## Sc2Y2GaN5 (space group R-3m), same cell size and shape as Sc2In2GaN5
DFT-HSE06 results
mean distance to the closest neighbouring atom: 2.234 Å
average distance from the Y site to its 6 nearest neighbors: 2.326 Å

## Ga3As2Sb (space group Immm), same cell size and shape as In3As2Sb
DFT-r2SCAN results
mean distance to the closest neighbouring atom: 2.735 Å
average distance from the Ga site to its 6 nearest neighbors: 2.923 Å

## H4Hg2N2BrCl (space group Pmm2), -2.4% biaxial strain in the (001) plane
LAK results
conduction-band effective mass: 0.49 mₑ

## SnGeSeTe (space group R-3m), R-3m chemical order, 12% hetero-pairs
DFT-r2SCAN results
cell volume per atom: 27.0 A^3/atom

## Co4AgFe (space group Pmm2)
DFT (LDA) results
electronic density of states near the Fermi level (within about 0.2 eV): 1.011 states/eV per atom
spin polarization near the Fermi level: -66.13 %
G_VRH: 86.12 GPa
E_VRH: 227.9 GPa
max. atomic spin moment m_s: 2.549 μB
spin-orbit-induced magnetic anisotropy energy (positive for an easy axis): 0.033 meV atom⁻¹

## Sn3Si3C4Ge2 (space group P3m1), at 1 GPa
rVV10 results
electronic density of states near the Fermi level (within about 0.4 eV): 0.137 states/eV per atom

## InTe-II, -1.2% [111] uniaxial strain
DFT-HSE06 results
electronic density of states near the Fermi level (within about 0.2 eV): 0.435 states/eV per atom
average electron speed at the Fermi level: 10.53 10⁵ m/s

## Pd5Hg (space group P4/mmm)
PET-OMAD-S (machine-learned potential) results
remark: without LO-TO splitting
highest optical phonon frequency at Γ: 218 cm-1

## La2Ni4Sb2CN (space group C2/m)
DFT-r2SCAN results
cell volume per atom: 16.6 A^3/atom

## RbCaSbCl6 (space group P312)
PET-MAD-S 1.6 (machine-learned potential) results
G_VRH: 4.67 GPa
E_VRH: 12.54 GPa
single-crystal elastic constant C11: 26.96 GPa
single-crystal elastic constant C12: 18.07 GPa
single-crystal elastic constant C13: 9.59 GPa
single-crystal elastic constant C33: 11.46 GPa

## CuSn2Sb3 (space group Cc), at p = 2 GPa
DFT-r2SCAN results
cell volume per atom: 30.6 A^3/atom

## MgPbSSe (space group P-6m2), +0.8% isotropic strain within the (0001) plane
DFT-PBEsol results
remark: doubtful
mean clamped-ion dielectric constant: 10.54
orientationally averaged refractive index in the long-wavelength limit: 3.247